Calculated properties

When Ti3GeN (Cmcm) is calculated with DFT-r2SCAN, the cell volume per atom is 13.4 Å3/atom.
We ran DFT-r2SCAN on Y2TiO5 (Cmc2_1) and found that its cell volume per atom is 14.6 Å3/atom.
We ran DFT-r2SCAN on Ni2AlSi (P2_1) and found that its cell volume per atom is 11.5 Å3/atom.
We ran DFT-r2SCAN on MgSi12O24 (P1) (spin polarization neglected) and found that its cell volume per atom is 13.3 Å3/atom.